Calculated properties

When an I atom (bonded to Sb; one of 3 alike) of gaseous antimony triiodide (SbI3) (free molecule) is calculated with r2SCAN+rVV10, the d(I–Sb) is 2.73 angstrom.

When a surface O atom (bonded to 3 Al; accepting an H bond from O; 2.9 Å below the adsorbate-free surface's top heavy atom) beside reacted CF3COOH (split into C2F3O2 (on Al) and H (on O)) on amorphous Al2O3 surface with OH at an areal density of 7.2 nm⁻² (at a coverage of 0.90/nm²) is calculated with r2SCAN ΔSCF on r2SCAN+rVV10 geometries (remark: its lab check passed, but had no case like this; one small patch, and a learned potential made the glass; the surface is metastable, as it has a lower form; other products may be lower), the O 1s core ionization energy (relative to the vacuum level of the surface with no adsorbate, calibrated using one experimental peak) is 536.27 eV, the O 1s binding energy shift relative to the substrate peak is 0.24 eV, the O 1s BE shift from the substrate line (initial-state part only) is 0.15 eV and the final-state (screening) contribution to the O 1s binding energy shift from the substrate line is 0.09 eV.

When the Al_W defect in W2C (space group P-31m, trigonal) is calculated with RPBE on r2SCAN geometries (remark: not checked against measurements), the Al impurity formation energy, referenced to bulk Al and bulk W is 0.21 eV.

When an Al_Si-As_Si pair in alpha-quartz SiO2 (charge +1, spin 1/2, about C1 symmetry, nucleus: O with 1 Si at 1.61 Å and 1 Al at 1.70 Å, 2.72 Å from the atom with the most spin) is calculated with DD-PBE0 on HSE06 geometries (remark: HSE06, which gave the structure, may spread the hole too far), the Fermi contact hyperfine coupling a_iso of ¹⁷O is -11.6 MHz, the uniaxial hyperfine constant b of the oxygen-17 nucleus (A∥ = a + 2b) is -8.52 MHz, the eQV_zz/h at the ¹⁷O nucleus is -3.81 MHz and the Voronoi spin population of the atom is 0.045 electrons.

We ran harmonic transition-state theory on rev-vdW-DF2 on CH3CH(ads) → CH2CH(ads) + H(ads) on Si-terminated C54-phase TiSi2(111) (remark: this method missed its lab check on barriers) and found that its log10 k_fwd (s⁻¹) at 200 °C is 7.4, its log10 k_fwd (s⁻¹) at 300 °C is 8.3, its log10 k_fwd (s⁻¹) at 400 °C is 9.0 and its log10 of the reverse rate constant in s⁻¹ at 300 °C, per site at unit coverages is 7.9.

When the isolated neutral V–Ru diatomic system (energy: CM frame, scattering: classical, potential: repulsive part, state: lowest found) is calculated with scalar-relativistic ωB97M-V (remark: not checked against measurements), the σm at 100 eV is 3.54 Å², the σm at 300 eV is 2.33 Å², the σm at 1000 eV is 1.34 Å² and the σm at 3000 eV is 0.697 Å².

We ran binary-encounter-Bethe (BEB) theory on Hartree-Fock orbitals with an ωB97M-V threshold on gaseous Ta(NtBu)(OH)2 (name: (tert-butylimido)dihydroxotantalum) (remark: not checked against measurements; Hartree-Fock's electronic state may differ from DFT's) and found that its 50 eV total electron ionisation (EI) cross-section is 19.1 Å², its 70 eV total electron ionisation (EI) cross-section is 20.5 Å², its 100 eV total electron ionisation (EI) cross-section is 20.2 Å², its 200 eV total electron ionisation (EI) cross-section is 16.4 Å², its 500 eV total electron ionisation (EI) cross-section is 9.77 Å² and its 1000 eV total electron ionisation (EI) cross-section is 5.96 Å².

We ran B2GP-PLYP-D3(BJ)//ωB97X-D3(BJ) on the gas-phase dissociation BH2(SiH3) → BH2 + SiH3 (remark: not checked against measurements) and found that its BDE at 0 K is 3.57 eV.

When a Zn atom (bonded to 4 O; 3.42 Å from the defect) at an O vacancy holding two H (charge 0; as two H on metals; the missing O was bonded to 4 Zn; nearest metals Zn at 1.7 Å, Zn at 1.8 Å, Zn at 2.8 Å, Zn at 2.9 Å and Zn at 3.7 Å) in non-crystalline Ga-Zn oxide of metal composition Ga:Zn = 1:5 is calculated with LAK on r2SCAN geometries (remark: such values missed their lab check; a learned potential made the glass), the ⁶⁷Zn NQCC (C_Q) is -15.3 MHz.

When wurtzite AlN with B on 16.7% of the cation sites, with the dopants confined to every second basal plane (stress-free, Al40B8N48 cell, single domain) is calculated with DFT (LDA) (remark: not checked against measurements), the piezoelectric constant e33 is 1.70 C m⁻², the piezoelectric constant e31 is -0.48 C m⁻², the piezoelectric constant e15 is -0.30 C m⁻² and the clamped-film piezoelectric coefficient e31,f is -0.98 C m⁻².

When the Σ37 (750)[001] symmetric tilt grain boundary in bcc W is calculated with DFT (PBEsol) (remark: not checked against measurements), the W_sep is 5.53 J/m2.

We ran DFT (PBEsol) on TiN (space group Fm-3m, cubic) (stretched along [221], otherwise unconstrained) (remark: the same calculation in r2SCAN missed its lab check; in r2SCAN an instability sets in before the peak) and found that its ideal strength in tension (first peak of the true stress vs. strain curve) is 62.8 GPa.

We ran ωB97X-D3(BJ) on gaseous TiF4(NHMe2)⁻ (doublet, anion of: (dimethylamine)tetrafluorotitanium) and found that its vibrational zero-point energy is 2.795 eV.

When vacancy-compensated Al-doped Pca2₁ Hf0.5Zr0.5O2, Al on 6.25% of cation sites and vacancies on 1.56% of O sites ((111) film, εxx = εyy = -1%, single SQS cell (Hf15Zr15Al2O63)) is calculated with r2SCAN+rVV10 (remark: not checked against measurements), the a-axis lattice constant is 5.221 angstrom, the unit-cell dimension along the b axis is 5.012 angstrom and the c-axis lattice constant is 5.029 angstrom.

We ran RPBE//rev-vdW-DF2 on *CHC(C)O → *CC(C)O + *H over Ru(10-15) (remark: not checked against measurements) and found that its reaction energy E_rxn, non-interacting separate adsorbates is 0.03 eV.

We ran transition-state theory on rev-vdW-DF2//r2SCAN+rVV10 on the reaction N-H* + BCl3 → N-BCl2* + HCl on amorphous Si3N4, surface groups: 4.3 NH2/nm² + 4.3 NH/nm² (supercell area 1.16 nm², p_gas = 10 Pa) (remark: this method missed its lab check on sticking probabilities; its edge-sharing tetrahedra may be unusually reactive; one patch of a glass that a learned potential made; the adsorbed by-product has given its proton to another atom; the slab has a lower form) and found that its lg(k_rev/s⁻¹), T = 250 °C is 11.0.